RPBE on r²SCAN geometries gives vacancy-assisted manganese migration in AlIr in No. 221 (on the Al sublattice, in a pair with one Al vacancy) (remark: not checked against measurements; activation energies built on it missed their lab check) a migration energy for three-dimensional diffusion of 2.68 eV and an energy of the highest solute–vacancy exchange transition state above the lowest-energy solute–vacancy pair of 2.68 eV.
RPBE gives diffusion of the Ni self-interstitial along the coincidence interface of NiAl(110) with N-terminated wurtzite AlN(000-1) (matched at 8:11 surface cells, rotated by 12.4°, AlN strained by 3.7% and -2.7%) (remark: the same calculation in r2SCAN missed its lab check; an idealized interface; a path might leave an antisite behind; may depend on the cell's width) an Em along [001] of 1.82 eV, a lowest-direction migration energy relative to bulk of 0.95 eV and a migration barrier in the easiest direction minus the bulk's, plus the segregation energy of -2.08 eV.
RPBE on r²SCAN geometries gives vacancy-assisted rhenium migration in TiRu in No. 221 (on the Ti sublattice, in a pair with one Ti vacancy) (remark: not checked against measurements; activation energies built on it missed their lab check) a migration energy for three-dimensional diffusion of 3.42 eV and an energy of the highest solute–vacancy exchange transition state above the lowest-energy solute–vacancy pair of 3.42 eV.
RPBE on r²SCAN geometries gives interstitial silver (Agᵢ) diffusion in TaTiN₂ in No. 141 (ordered alloy) (remark: not checked against measurements) an Em along [100] of 0.89 eV, a migration energy for three-dimensional diffusion of 1.05 eV, a solution energy at the highest saddle point, relative to bulk Ag of 11.55 eV, a true interstitial energy above the ground-state configuration on a host lattice site of 0.24 eV and a migration barrier for purely interstitial diffusion, without occupying a host lattice site of 0.65 eV.
r²SCAN predicts that diffusion of the interstitial C in bulk B20 CoSi (remark: this method missed its lab check) has an E_mig of 0.61 eV.
PBEsol on r²SCAN geometries predicts that vacancy-assisted vanadium migration in W₂C in No. 162 (on the W sublattice, in a pair with one W vacancy) (remark: not checked against measurements; activation energies built on it missed their lab check) has an Em along [001] of 2.61 eV, an upper-bound activation energy for migration in three dimensions of 2.84 eV and an energy of the highest solute–vacancy exchange transition state above the lowest-energy solute–vacancy pair of 2.31 eV.
r²SCAN gives interstitial manganese (Mnᵢ) diffusion in Ni₃Si in No. 221 (remark: not checked against measurements) an in-plane migration barrier, (100) plane of 1.17 eV, a migration energy for three-dimensional diffusion of 1.42 eV, a solution energy at the highest saddle point, relative to bulk Mn of 4.76 eV, a true interstitial energy above the ground-state configuration on a host lattice site of 1.04 eV and a migration barrier for purely interstitial diffusion, without occupying a host lattice site of 0.77 eV.
r²SCAN predicts that interstitial indium (Inᵢ) diffusion in zinc-blende GaP in No. 216 (path: the lowest for long-range travel, charge +1) (remark: not checked against measurements) has an E_mig of 1.20 eV.
PBEsol gives Be migration by the vacancy mechanism in CaF2 in Fm-3m (path: the lowest for long-range travel, on Ca's site, paired with a vacancy of Ca, charge -2) (remark: not checked against measurements) an E_mig of 1.60 eV, an activation volume for migration (positive when the barrier increases with pressure) of 8.9 Å3, a lowest slope of migration energy vs. tensile biaxial strain in the (001) plane among hop orientations of -160 meV/%, a rate of change of the diffusion barrier with equibiaxial tensile strain in the (001) plane, highest value over orientations of 23 meV/%, a smallest signed change in migration barrier per unit tensile strain over all orientations, uniaxial stress along [110] of -68 meV/% and a maximum strain derivative of the migration barrier over orientations, uniaxial stress along [110] (tensile strain positive) of 59 meV/%.
RPBE on r²SCAN geometries predicts that vacancy-assisted lanthanum migration in Nb₂N in No. 162 (on the Nb sublattice, in a pair with one Nb vacancy) (remark: not checked against measurements; activation energies built on it missed their lab check) has an in-plane migration barrier, (001) plane of 3.65 eV, an upper-bound activation energy for migration in three dimensions of 3.93 eV and an energy of the highest solute–vacancy exchange transition state above the lowest-energy solute–vacancy pair of 3.65 eV.
HSE06 predicts that interstitial chlorine (Clᵢ) diffusion in theta-Al₂O₃ (path: the lowest for long-range travel along one line, charge +1) (remark: not checked against measurements) has an E_mig of 0.20 eV.
RPBE on r²SCAN geometries predicts that vacancy-assisted osmium migration in WSi₂ in No. 139 (on the W sublattice, in a pair with one W vacancy) (remark: not checked against measurements; an upper bound; activation energies built on it missed their lab check) has an in-plane migration barrier, (001) plane of 6.44 eV, an upper-bound activation energy for migration in three dimensions of 8.21 eV and an energy of the highest solute–vacancy exchange transition state above the lowest-energy solute–vacancy pair of 5.18 eV.